DFT results

free-standing La2O3 (11-20) thin film of 7 cation layers (hexagonal, P-3m1), hkl relative to a 3.9 Å × 3.9 Å × 6.1 Å cell, unpassivated | r2SCAN+rVV10 (remark: not checked against measurements; the k-mesh can miss a band edge) | electron affinity from the bulk CBM, averaged over both surfaces: 0.16 eV
molybdenum interstitial in amorphous Sc2O3, q = +6, midgap Fermi level, mean over the most stable site in each supercell | r2SCAN+rVV10 on r2SCAN geometries (remark: not checked against measurements; a learned potential made the glass) | solution energy relative to bulk Mo: 0.47 eV | solution energy (atomic Mo reference): -5.51 eV
NbB2 [No. 191], Mn_{Nb} defect | RPBE on r2SCAN geometries (remark: not checked against measurements) | heat of solution of manganese (references: bulk Mn and bulk Nb): 1.33 eV
amorphous In-Ga-Zn oxide (In:Ga:Zn = 2:3:1), Zn atom (bonded to 5 O at 1.99 to 2.23 Å), defect-free, quenched sample 7 | LAK on r2SCAN geometries (remark: such values missed their lab check; a learned potential made the glass) | QCC C_Q for Zn-67: 11.3 MHz
V_O with added N near the a-Al2O3/a-InGaZnO4 interface, distance from interface 2 into the amorphous InGaZnO4: 6.6 Å | TASK (remark: one site in one model; a metastable level in HSE06; includes a wider rearrangement of the stack; an unsure charge correction; its depth differs with its charge; the same calculation in HSE06 missed its lab check) | ε(+2/+1) − E_VBM, a-InGaZnO4: 1.38 eV
CoSi2(111) with Si–Co–Si trilayer termination and 0.9 Cl atoms nm⁻² adsorbed on the initially clean surface, reaction Cl(g) → Cl(surface), simulation cell with a 1.10 nm² cross-section parallel to the surface | r2SCAN+rVV10 (remark: not checked against measurements) | mean energy of reaction for building up this coverage from zero: -3.45 eV
polar o-Hf0.5Zr0.5O2 with 6.25% of the cations replaced by Gd and 1.56% of the O sites left vacant as compensation, (001) epitaxial film, biaxial strain of +2%, alloy modelled by one Hf15Zr15Gd2O63 SQS, spatially uniform switching by oxygen transit through the metal planes, via Pbcm | PBEsol (remark: not checked against measurements) | ferroelectric switching barrier: 151.0 meV per formula unit | energy of the switched state referenced to the as-built state, dopants staying on the same sites: 4.7 meV per formula unit | spontaneous polarization Ps (half the switched charge along c): 68.6 μC/cm²
elementary step Si3H8(ads) → SiH3SiH2SiH2(ads) + H(ads) on CH2CHCH2-precovered (2.9 nm⁻²) δ-Ni2Si(100) with Ni termination, indexed in the b < a < c setting, 1.05 nm² of surface per periodic cell | harmonic transition-state theory on rev-vdW-DF2 (remark: this method missed its lab check on clean surfaces' barriers; the layer rearranges into a higher form than its reference, and a lower one may exist; an adsorbate has partly split) | log10(k_rev/s⁻¹) at 300 °C, per site at unit coverages: 8.9
exchange reaction HfI4(g) + SiH2Cl2(g) → HfHI3(g) + SiHCl2I(g) | ωB97X-D3(BJ) | entropy of the singlet transition state relative to the separated reactants at 298 K and 1 bar: -174.1 J/(mol K) | ΔE_ZPE (singlet TS minus separated reactants): 3.2 kJ mol⁻¹
N vacancy with added 2 H near the interface of pseudomorphic Al0.25Ga0.75N on GaN(0001), depth 1.6 Å in the GaN, Ga-polar (0001) face against Al0.25Ga0.75N, interface 1 | HISS (remark: one site in one model; a metastable level in HSE06; the passivant doesn't stay bonded at the defect; its depth differs with its charge; the same calculation in HSE06 missed its lab check) | energy of the +3/+2 transition level relative to the valence-band edge of GaN: 2.72 eV
B-Nb2O5, Ir_{Nb} defect | HSE06 (remark: spin-orbit coupling matters here, and is left out; less sure for a partly filled d or f shell; the host's gap is unsure) | (4+/3+) level relative to the valence band maximum: 0.45 eV | (4+/3+) level's depth below the conduction band minimum: 3.64 eV | (1+/0) level relative to the valence band maximum: 1.64 eV | (1+/0) level's depth below the conduction band minimum: 2.44 eV
C-type Y2O3, Zr_{Y}–H_{i}, charge -1, spin 1/2, on the Y site with 6 O at a mean 2.28 Å, about C1 symmetry, nucleus: Y with 6 O at 2.25 to 2.36 Å, 3.78 Å from the atom with the most spin | DD-PBE0 on HSE06 geometries | local spin population from Voronoi analysis: 0.062 electrons